Computed values

Compound & System & Theory & Remark & Result \\
\hline
InGaZnO$_{4}$ (amorphous, low density, 5.24 g/cm³) & O atom (bonded to 2 In and 1 Ga at 1.85 to 2.20 Å), undefected host, quenched structure no. 2 & HSE06 on r2SCAN geometries & such values missed their lab check; a learned potential made the glass & NQCC C_Q for ¹⁷O 5.22 MHz \\
α-cristobalite SiO$_{2}$(101) surface with 4.9 single silanol groups per nm² & N atom (in a molecule with no bond to the surface; bonded to 2 C and Hf; one of 4 alike) of intact adsorbed Hf(NEtMe)4, adsorbed at an areal density of 0.61/nm² & HSE06 ΔSCF on r2SCAN+rVV10 geometries & its lab check passed, but had no case like this; at best metastable, as a reacted form is lower & N 1s XPS peak position on a binding-energy scale zeroed at the adsorbate-free surface's vacuum level and calibrated with one measured line 403.00 eV \\